Computed values

Formula & Space group & System & Functional & Remark & Result \\
\hline
ZrVRh$_{6}$ & P4/mmm, no. 123 & Mo-for-vanadium substitution ($\mathrm{Mo_{V}}$), 1 in 4 & r2SCAN & - & N(E) within ~0.4 eV of E$_{F}$ 0.685 states/eV per atom \\
WRu2Ga & P4/mmm & Sn substituting for Ga, 1 in 8 & r2SCAN & - & N(E) within ~0.4 eV of E$_{F}$ 0.601 states/eV per atom \\
C15 NbCr$_{2}$ & - & Ge-for-Cr substitution ($\mathrm{Ge_{Cr}}$), 1 in 16 & r2SCAN+rVV10 & - & N(E) within ~0.4 eV of E$_{F}$ 0.899 states/eV per atom \\
Mg$_{4}$In$_{5}$Ga & P$\bar{1}$, no. 2 & neutral In vacancy ($\mathrm{V_{In}}$) (next to 1 Ga, 4 In and 7 Mg), 30-atom cell & rMS-RPBEl & - & N(E) within ~0.4 eV of E$_{F}$ 0.388 states/eV per atom \\
CaFe$_{2}$Si$_{2}$ & I4/mmm, no. 139 & neutral Fe vacancy ($\mathrm{V_{Fe}}$), 25-atom cell & HSEsol & - & N(E) within ~0.4 eV of E$_{F}$ 0.371 states/eV per atom; spin polarisation in the vicinity of the Fermi level 4.75 %; net spin magnetisation per cell 23.63 μB; largest atomic spin magnetic moment 2.939 μB \\
Zr6AgIn & Pm-3 & Ga substituting for In, 1 in 4 & vdW-DF2 & - & N(E) within ~0.4 eV of E$_{F}$ 1.023 states/eV per atom \\
Ti7Al6 & R-3m & neutral Ti vacancy (14-fold site), 52-atom cell & MS0 & - & N(E) within ~0.4 eV of E$_{F}$ 0.771 states/eV per atom \\
GaSiTe$_{4}$ & I$\bar{4}$, no. 82 & - & PBEsol & - & N(E) within ~0.4 eV of E$_{F}$ 0.535 states/eV per atom \\
Fe$_{4}$Ir$_{2}$GaGe & P$\bar{4}$m2, no. 115 & neutral Ga vacancy ($\mathrm{V_{Ga}}$), 32-atom cell & PBEsol & - & N(E) within ~0.4 eV of E$_{F}$ 0.697 states/eV per atom; spin polarisation in the vicinity of the Fermi level -21.21 %; net spin magnetisation per cell 40.23 μB; largest atomic spin magnetic moment 2.846 μB \\
Hf2RhAl3 & R-3m & - & HSE03 & - & N(E) within ~0.4 eV of E$_{F}$ 0.588 states/eV per atom \\
MoIr$_{6}$Ga & P4/mmm, no. 123 & - & r2SCAN & - & N(E) within ~0.4 eV of E$_{F}$ 0.586 states/eV per atom; VRH shear modulus G 175.2 GPa; aggregate Young's modulus Y (VRH) 446.1 GPa; C11 596.8 GPa; C12 143.0 GPa; C13 235.4 GPa \\
RhAg$_2$Cl$_6$ & #148 & - & r2SCAN+D3(BJ) & - & N(E) within ~0.4 eV of E$_{F}$ 0.890 states/eV per atom \\
hexagonal zirconium monoxide & - & Sb-for-Zr substitution ($\mathrm{Sb_{Zr}}$) (6-fold site), 11.1% Sb & HSE06 & - & N(E) within ~0.4 eV of E$_{F}$ 0.135 states/eV per atom \\
MgY$_{2}$CoC & P4/mmm, no. 123 & - & AM05 & - & N(E) within ~0.4 eV of E$_{F}$ 0.625 states/eV per atom \\
Hf2TaNbO8 & Cmm2 & - & r2SCAN & - & N(E) within ~0.4 eV of E$_{F}$ 0.556 states/eV per atom \\
Zr$_{2}$RuPt$_{3}$Si$_{4}$ & P$\bar{4}$m2, no. 115 & Sc-for-Zr substitution ($\mathrm{Sc_{Zr}}$), 1 in 8 & HSE06 & - & N(E) within ~0.4 eV of E$_{F}$ 0.283 states/eV per atom \\
In$_{3}$GaTe$_{3}$Se & P1, no. 1 & - & LDA & - & N(E) within ~0.4 eV of E$_{F}$ 0.409 states/eV per atom \\
Ta2Pt3S2Se8 & P-1 & - & SOGGA11 & - & N(E) within ~0.4 eV of E$_{F}$ 0.303 states/eV per atom \\
SnGe$_{4}$Si$_{9}$ & R3m, no. 160 & neutral Si vacancy ($\mathrm{V_{Si}}$) (site 3 of 9), 42-atom cell & r2SCAN & doubtful: a label or description may not fit the structure that was computed & N(E) within ~0.4 eV of E$_{F}$ 0.140 states/eV per atom \\
Pd$_{5}$Cu$_{2}$Sb & Fmmm, no. 69 & neutral Sb antisite on the Cu site ($\mathrm{Sb_{Cu}}$) (site 1 of 2), 32-atom cell & HSE06 & - & N(E) within ~0.4 eV of E$_{F}$ 0.307 states/eV per atom \\
Hf3NbS8 & P-3m1 & neutral Nb interstitial, 36-atom cell & r2SCAN+rVV10 & doubtful: the cells may differ in a second way, such as a distortion that only some of them made, so their differences needn't come from the stated change & N(E) within ~0.4 eV of E$_{F}$ 0.160 states/eV per atom \\
LaRhAl$_{4}$Si$_{2}$ & P4/mmm, no. 123 & neutral Rh vacancy ($\mathrm{V_{Rh}}$), 32-atom cell & HSE06 & - & N(E) within ~0.4 eV of E$_{F}$ 0.296 states/eV per atom \\
YNb$_{2}$Ru$_{3}$ & P4/mmm, no. 123 & - & HSE06 & - & N(E) within ~0.4 eV of E$_{F}$ 0.519 states/eV per atom \\
niobium disulphide (NbS$_{2}$) & R$\bar{3}$m, no. 166 & - & GFN1-xTB (tight binding) & - & N(E) within ~0.4 eV of E$_{F}$ 1.001 states/eV per atom \\